formula & symmetry & system & functional & remark & result \\
\hline
GaAs (gallium arsenide) & F-43m & substitutional Te on the As site at the Ga core of the Lomer edge dislocation, Burgers vector 1/2⟨110⟩, line along ⟨110⟩, glide plane (001), core structure: 5/7 ring, one defect per 16.0 Å of line & dielectric-dependent r2SCAN hybrid on r2SCAN geometries & the same calculation in r2SCAN missed its lab check in Si; includes the potential of a charged line, which depends on the cell; the crystal between the cell's cores is strongly sheared & defect–dislocation binding energy for q = +1, positive for attraction 0.85 eV \\
Si (silicon) & Fd-3m & silver replacing silicon at the Frank partial dislocation bordering an inserted extra plane, Burgers vector 1/3⟨111⟩, line along ⟨110⟩, fault plane (111), core structure: 5/7 ring, with every atom fourfold, one defect per 15.4 Å of line & dielectric-dependent r2SCAN hybrid on r2SCAN geometries & the same calculation in r2SCAN missed its lab check & defect–dislocation binding energy at midgap E_F, q = -1 at the core and q = 0 in the bulk, positive for attraction 2.31 eV \\
InP & F-43m & S on P's site at the In core of the Lomer edge dislocation, Burgers vector 1/2⟨110⟩, line along ⟨110⟩, glide plane (001), core structure: 5/7 ring, one defect per 16.7 Å of line & HSE06 on r2SCAN geometries & the same calculation in r2SCAN missed its lab check in Si; includes the potential of a charged line, which depends on the cell; the crystal between the cell's cores is strongly sheared & E_b to the dislocation (E_b > 0 attractive), E_F − E_VBM = 0.59 eV 0.88 eV; E_b to the dislocation (E_b > 0 attractive), E_F − E_VBM = 0.91 eV 0.88 eV \\
Ta (tantalum) & Im-3m & Si_Ta at a ⟨100⟩-type edge dislocation, Burgers vector b = ⟨100⟩, ξ = ⟨011⟩, glide on (011), linear defect density of 1 per 9.3 Å & DFT-PBEsol & the same calculation in r2SCAN missed its lab check & defect–dislocation binding energy, positive for attraction 2.23 eV \\
GaN (gallium nitride) & P6_3mc & O interstitial at a threading edge dislocation, Burgers vector 1/3⟨11-20⟩, line along [0001], glide plane (1-100), core structure: 8 ring, one defect per 10.4 Å of line & DFT (r2SCAN) & this method missed its lab check in Si; the clean core has a lower form, which was corrected for; the core shifts or is rebuilt, so it depends on the defects' spacing & defect–dislocation binding energy for q = 0, positive for attraction 5.13 eV; defect–dislocation binding energy for q = +2, positive for attraction 4.10 eV; defect–dislocation binding energy for q = +1, positive for attraction 4.61 eV \\
SiC (silicon carbide) & P6_3mc & N_i at the C core of the vacancy-type Frank partial, 4H polytype, b = 1/4[0001], ξ along ⟨11-20⟩, faulted (0001) plane, lowest-energy core among those searched, 12.3 Å line length per defect & HSE06 on r2SCAN geometries & the same calculation in r2SCAN missed its lab check in Si; the clean core has a lower form, which was corrected for; the core shifts or is rebuilt, so it depends on the defects' spacing & defect–dislocation binding energy at midgap E_F, q = +1 at the core and q = 0 in the bulk, positive for attraction 4.20 eV; defect–dislocation binding energy for q = +1, positive for attraction 4.85 eV; defect–dislocation binding energy for q = 0, positive for attraction 4.00 eV; defect–dislocation binding energy for q = -1, positive for attraction 3.93 eV \\